DFT results

Q: What does HSE06+SOC give for O2Pb (Pnma)?
A: The hole effective mass along the heaviest direction is 6.8 mₑ, the density of states effective mass of holes is 5.0 mₑ and the NV (300 K) is 2.8e+20 per cm³.